Computed values

[HSE06] monoclinic HfO2 in P21/c, C on O's site next to interstitial Li, charge 0, spin 1/2, on the O site with 4 Hf at a mean 2.20 Å, about C1 symmetry, nucleus: Hf with 6 O at 2.03 to 2.25 Å and 1 C at 2.31 Å, 2.31 Å from the atom with the most spin (remark: the isotropic part lacks core polarization): isotropic ¹⁷⁷Hf hyperfine coupling a = 127 MHz, axial ¹⁷⁷Hf hyperfine coupling b (A∥ = a + 2b) = 17.8 MHz